Computed values

When LaLuSe2F2 (Amm2) is calculated with rev-vdW-DF2 (remark: doubtful: it includes the strain energy of another functional's geometry), the ΔH$_{mix}$ relative to LuSeF (Cmcm) and LaSeF (Cmcm) is 37.68 meV/atom.